Simulation summary

When Tl3TaS4 (I-43m, no. 217) is calculated with DFT-HSE06, the ΔHf is -0.75 eV/atom.

When RbTi2(PO4)3 (R-3c, no. 167) is calculated with B3LYP, the calculated direct band gap is 4.61 eV.